We ran r2SCAN+U on the (100) surface plane of cobalt metaborate (CoB2O4) in C2/c (top layer B, then 2 O) and found that its average surface stress (fxx + fyy)/2 (positive in tension) is 1.6 N/m.